DFT results

Calculations on Nb replacing Hf in ordered Hf₀.₂₅Zr₀.₇₅O₂ (P1) with r2SCAN with HSE06 band edges yield a (+/0) donor level above the valence band of 3.98 eV, a (+/0) donor level below the conduction band of 1.55 eV and a (0/-) acceptor level below the conduction band of 1.19 eV.
Calculations on Nb replacing Ti in normal spinel Mg₂TiO₄ with r2SCAN with HSE06 band edges yield a (+/0) donor level above the valence band of 5.14 eV, a (+/0) donor level below the conduction band of 1.16 eV and a (0/-) acceptor level below the conduction band of 0.43 eV.